r2SCAN ΔSCF gives a substitutional Ru impurity at the Zr site in baddeleyite (ZrO₂) (charge -2, atom: Zr with 7 O at 1.97 to 2.29 Å, 3.9 Å from the defect) (remark: such values missed their lab check, which had only other elements) a Zr 3d BE shift vs. pristine crystal of -0.92 eV, an initial-state contribution to the Zr 3d core-level shift relative to the perfect crystal of -0.59 eV and a final-state relaxation contribution to the Zr 3d BE shift from the perfect-lattice value of -0.33 eV.